First-principles data

Crystal & Symmetry & Case & Functional & Remark & Result \\
\hline
Zn2SiS4 & Fd-3m & - & PET-OMat-S (machine-learned potential) & - & ΔH_f -0.5 eV per atom \\
BeCdGeS3O & P1 & +1% biaxial strain in the (010) plane & HSE06 hybrid DFT & - & calculated VBM–CBM gap 2.9 eV \\
tetragonal In6Ir & No. 123 & (110) in-plane biaxial strain of -1.5% & r2SCAN meta-GGA & - & out-of-plane strain ε_⊥ for the (110) orientation 2.171 % \\
monoclinic SnCo & No. 11 & - & r2SCAN meta-GGA & - & ⟨d_NN⟩ (Co site, 8-fold coordination) 2.605 Å \\
SrAg2O2 & I41/amd & - & r²SCAN+D4 & - & volume 16 Å3/atom \\
LiCa2AgCl6 & R3 & - & DFT (PBEsol) & - & elastic constant C33 45.18 GPa; elastic constant C44 11.16 GPa; Poisson's ratio (Hill) 0.365; longitudinal wave speed c_L in a polycrystal 4.065 km/s; transverse acoustic velocity v_T in polycrystalline form 1.874 km/s; θ_D from elastic constants 218.8 K \\
monoclinic TaInO4 & - & - & DFT (PBEsol) & - & θ_D from elastic constants 428.5 K \\
monoclinic Ga3V2 & No. 12 & - & r2SCAN meta-GGA & without LO-TO splitting & top zone-centre optical mode 285 cm^-1 \\